DFT results

DD-RSH-CAM gives Nb on Si's site in zinc-blende GeSi (F-43m) a Nb displacement from the ideal lattice site, charge state 0 of 0.37 Å.